DFT results

beta-Si3N4 in P63/m, Ge on Si's site next to Mg on Si's site / HSE06 (remark: the host may rearrange around Ge_Si–Mg_Si(+1)) / total magnetic moment in charge state +1: 1 μB